DFT results

Fe2WO6 (P4_2/mnm) by r2SCAN+U → shear modulus 101 GPa, Young's modulus 262 GPa
Al7RhTi8N16 (P-1) by r2SCAN → shear modulus 183 GPa, Young's modulus 449 GPa
Ag3TeS (P-1) by r2SCAN → shear modulus 9 GPa, Young's modulus 25 GPa
ScZrP (Pnma) by r2SCAN → shear modulus 68 GPa, Young's modulus 171 GPa
B2CS (I-42d) by r2SCAN+rVV10 → shear modulus 226 GPa, Young's modulus 506 GPa
Ti5Bi (P2_1/m) by r2SCAN+rVV10 → shear modulus 48 GPa, Young's modulus 126 GPa
MgRh2Ge (Fm-3m) by r2SCAN → shear modulus 79 GPa, Young's modulus 208 GPa
Hf2MnSi2 (P4/mbm) by r2SCAN → shear modulus 101 GPa, Young's modulus 245 GPa
Cu2HgIn2S5 (Cm) by r2SCAN+rVV10 → shear modulus 23 GPa, Young's modulus 62 GPa
SbO(AsO4) (P2_12_12_1) by r2SCAN → shear modulus 46 GPa, Young's modulus 112 GPa
Fe3Ni6Ga (P2_1/m) by r2SCAN → shear modulus 86 GPa, Young's modulus 224 GPa
LuRh7 (Fm-3m) by r2SCAN → shear modulus 125 GPa, Young's modulus 319 GPa
Ca3Ga3N5 (P-1) by LDA → shear modulus 52 GPa, Young's modulus 137 GPa
CoAlSi (F-43m) by r2SCAN → shear modulus 61 GPa, Young's modulus 163 GPa
Ni2BeSi (Fm-3m) by r2SCAN → shear modulus 80 GPa, Young's modulus 215 GPa
WMo2O6 (P42/mnm) by r2SCAN+U → shear modulus 79 GPa, Young's modulus 210 GPa
ordered HgSe0.8S0.2 (R3m) by r2SCAN → shear modulus 14 GPa, Young's modulus 37 GPa
SrNi2Ge2 (I4/mmm) by r2SCAN → shear modulus 40 GPa, Young's modulus 100 GPa
Pt7CdGe2 (I4/mmm) by r2SCAN → shear modulus 54 GPa, Young's modulus 149 GPa
MoAs (P-6m2) by r2SCAN → shear modulus 118 GPa, Young's modulus 295 GPa
NiIn3 (Pnma) by r2SCAN+rVV10 → shear modulus 34 GPa, Young's modulus 89 GPa
GaV3O8 (Cm) by r2SCAN+U → shear modulus 62 GPa, Young's modulus 164 GPa
ThFe2SiC (Cmcm) by r2SCAN+rVV10 → shear modulus 92 GPa, Young's modulus 228 GPa
OsSb (P6_3/mmc) by r2SCAN → shear modulus 71 GPa, Young's modulus 190 GPa